First-principles data

- tetragonal (P42/nmc) ZrO2 with Sr on 3.12% of the cation sites and compensating vacancies on 1.56% of the O sites, clamped to the polar phase's (111) plane at -1% biaxial strain, in its own lowest orientation, one quasi-random Zr31SrO63 cell: r2SCAN+rVV10 effective CN of Sr 6.9, mean interatomic distance from Sr to its bonded neighbors 2.442 Å, effective CN of Zr 6.6, mean interatomic distance from Zr to its bonded neighbors 2.151 Å, effective CN of O 3.3, mean interatomic distance from O to its bonded neighbors 2.154 Å
- antipolar orthorhombic (Pbca) HfO2 with Sr on 3.12% of the cation sites and compensating vacancies on 1.56% of the O sites, clamped to the polar phase's (001) plane at +3% biaxial strain, in its own lowest orientation, one quasi-random Hf31SrO63 cell: r2SCAN+rVV10 effective CN of Sr 6.3, mean interatomic distance from Sr to its bonded neighbors 2.493 Å, effective CN of Hf 6.6, mean interatomic distance from Hf to its bonded neighbors 2.146 Å, effective CN of O 3.3, mean interatomic distance from O to its bonded neighbors 2.146 Å